CH3C(CH)O adsorbed on Mo(321) was studied in rev-vdW-DF2, where its shortest bond from adsorbate C to surface Mo equals 2.18 Å, its shortest bond from adsorbate O to surface Mo equals 2.11 Å, its C-H bond length within the adsorbate equals 1.10 Å, its longest C-C bond length within the adsorbate equals 1.50 Å and its C-O bond length within the adsorbate equals 1.39 Å.